Simulation summary

We ran RPBE on substitutional Mo on Sc sites at the Σ5 (210)[001] STGB in L1₂ Al3Sc (solute coverage 0.89 atoms/nm²) (remark: not checked against measurements) and found that its segregation energy from the same sort of site in bulk Al3Sc (negative if bound) (most stable site) is -0.39 eV.